First-principles data

Crystal, Space group, Method, Formation enthalpy [eV/atom]
HfNb4N5, I4/m, r2SCAN+SOC, -1.4